DFT-LDA run on ordered CuInSe1.25S0.75 (Imm2) (remark: doubtful: it includes the strain energy of another functional's geometry) finished: energy of formation = -0.46 eV/atom
HSE06 hybrid DFT run on monoclinic indium vanadate (C2/m) (remark: doubtful: it includes the strain energy of another functional's geometry) finished: energy of formation = -2.11 eV/atom
r2SCAN meta-GGA run on BiPTe (Pnma) (remark: doubtful: it includes the strain energy of another functional's geometry) finished: energy of formation = 0.09 eV/atom
HSE06 hybrid DFT run on PtPdFe2Hf4Sb4 (I-4) finished: energy of formation = -0.63 eV/atom
DFT-LDA run on Ca2MgAsBi (Cmc21) (remark: doubtful: it includes the strain energy of another functional's geometry) finished: energy of formation = -0.97 eV/atom
SG4 run on AuCu2Pt2Ba (Cccm) finished: energy of formation = -0.29 eV/atom
PBEsol+D3(BJ) run on K2Hg2SO3Cl4 (P21/m) finished: energy of formation = -1.60 eV/atom
rMS-RPBEl run on CrMoAs2P2 (Cm) (remark: doubtful: it includes the strain energy of another functional's geometry) finished: energy of formation = -0.28 eV/atom
r2SCAN meta-GGA run on SiBiTe3 (R-3), ultrathin sheet, 1 monolayer (remark: doubtful: it includes the strain energy of another functional's geometry) finished: energy of formation = -0.21 eV/atom
r2SCAN+D3(BJ) run on Bi7ScO4S8 (I4mm) finished: energy of formation = -1.07 eV/atom
r2SCAN+SOC run on Zn4Pt3Rh (P4/mmm) finished: energy of formation = -0.56 eV/atom
r2SCAN+D3(BJ)-ATM run on SnIrSe4 (C2/m) finished: energy of formation = -0.39 eV/atom